Calculated properties

Within GGA-PBEsol, SrZrO2Se (P4/mmm) (keeping the SrZrO2S lattice) is found to have a mean distance to the closest neighbouring atom of 2.337 Å and an average of the 2 shortest interatomic distances from the Se site of 2.559 Å.